- (2×1) Ge(100) with one hydrogen atom chemisorbed on each atom of the surface dimers, etch step (*Ge)2Ge(OH)2 + H2O(g) + NH3(g) → (*Ge)Ge(OH)3 + *GeH + NH3(g) (H2O breaking the Ge-Ge back bond, with NH3 as the proton's relay; once the site has reacted with 1 H2O), periodic slab with a lateral area of 1.28 nm²: HSE06-D3(BJ)//r2SCAN+rVV10 with a ωB97M-V cluster correction (remark: not checked against measurements) co-adsorption energy of both molecules before reaction (negative if bound) -0.95 eV, reaction energy (from the separated reactants to the separated products) 0.22 eV, reaction energy (from the separated reactants to the adsorbed products, before desorption) -0.26 eV, desorption energy of the gaseous product 0.48 eV
- Si(111), with one OH on each top Si atom, etch step (*Si)3Si(OH) + HF(g) + HF(g) → (*Si)3SiF + HF(g) + H2O(g) (HF replacing OH, with a second HF as the proton's relay), 1.15 nm² cell: HSE06-D3(BJ)//r2SCAN+rVV10 with a ωB97M-V cluster correction (remark: not checked against measurements) co-adsorption energy of both molecules before reaction (negative if bound) -1.50 eV, reaction energy (from the separated reactants to the separated products) -0.30 eV, reaction energy (from the separated reactants to the adsorbed products, before desorption) -1.55 eV, desorption energy of both gaseous products 1.25 eV
- (0001)-oriented β-Si3N4 capped with F and NH at respective areal densities of 6.0 and 6.0 per nm², etch step (*N)2SiF2 + HF(g) + HF(g) → (*N)SiF3 + *NH + HF(g) (HF breaking the Si-N back bond, with a second HF as the proton's relay; once the site has reacted with 1 HF; the site also has a dative bond to *NH2), periodic slab with a lateral area of 1.50 nm²: HSE06-D3(BJ)//r2SCAN+rVV10 with a ωB97M-V cluster correction (remark: not checked against measurements) co-adsorption energy of both molecules before reaction (negative if bound) -0.98 eV
- noncrystalline SiO2 surface with 4.1 OH per 100 Å², etch step (*O)SiF3 + HF(g) + MeOH(g) → *OH + CH3OH(g) + SiF4(g) (HF breaking the last Si-O back bond, with MeOH as the proton's relay; once the site has reacted with 2 HF), initial coordination shell of the reacting Si: 3 F at 1.56, 1.57 and 1.57 Å plus 1 O at 1.60 Å, scissile bond 1.60 Å, supercell area 1.45 nm²: rev-vdW-DF2//r2SCAN+rVV10 (remark: not checked against measurements; one patch of a glass that a learned potential made; one site of one small amorphous model; the surface is metastable, as it has a lower form) co-adsorption energy of both molecules before reaction (negative if bound) -1.26 eV, reaction energy (from the separated reactants to the separated products) 0.08 eV, reaction energy (from the separated reactants to the separated products, at the best site found) -0.24 eV, reaction energy (from the separated reactants to the adsorbed products, before desorption) -0.84 eV
- amorphous Si2N2O with NH2, OH and NH surface densities of 1.7, 3.4 and 3.4 nm⁻², respectively, etch step (*O)2Si(OH)2 + H2O(g) + H2O(g) → (*O)Si(OH)3 + *OH + H2O(g) (H2O breaking the Si-O back bond, with a second H2O as the proton's relay; once the site has reacted with 1 H2O), initial d(Si-O) = 1.61, 1.62, 1.64, 1.65 Å at the reacting Si, 1.65 Å bond broken, cell area 1.18 nm²: HSE06-D3(BJ)//r2SCAN+rVV10 (remark: not checked against measurements; one patch of a glass that a learned potential made; one site of one small amorphous model; the reference surface relaxed to a lower form; the surface is metastable, as it has a lower form) co-adsorption energy of both molecules before reaction (negative if bound) -1.34 eV, reaction energy (from the separated reactants to the separated products, at the best site found) -0.92 eV